DFT results

[PBEsol+DMFT] LuCoH6 [R-3m], +2.25% biaxial strain in the (0001) plane: computed band gap = 1.19 eV
[vdW-DF] rhombohedral GaGeSi6 [#146]: computed band gap = 0.00 eV
[HSE06] alpha-RbN3 [#140]: computed band gap = 5.50 eV
[mBEEF] Rb2H2Te [C2/c], +0.8% biaxial strain in the (100) plane: computed band gap = 3.69 eV
[r2SCAN+D3(BJ)+SOC] CuScCl4 [I-4]: computed band gap = 2.47 eV
[HSE06] tetragonal Pt2HfGe2 (platinum hafnium germanide) [#139]: computed band gap = 0.00 eV
[PBEsol] rhombohedral LuAlO3 (lutetium aluminum oxide) [#167], cell parameters taken from LaAlO3: computed band gap = 4.40 eV
[PBEsol] rhombohedral Cd2Zn2SeTe3 [#160]: computed band gap = 0.19 eV
[r2SCAN] hexagonal Ru-Ni compound Ru5Ni [#187], uniaxial strain ∥ [1-100]: +3.6%, transverse dimensions constant: computed band gap = 0.00 eV
[HSE06] CsSbSe2 [R3m]: computed band gap = 1.00 eV
[HSE06] orthorhombic GaScIn2N4 (gallium scandium indium nitride) [#65]: computed band gap = 1.99 eV
[HSE06] monoclinic Ga4AlInAs2Sb4 [#5]: computed band gap = 0.60 eV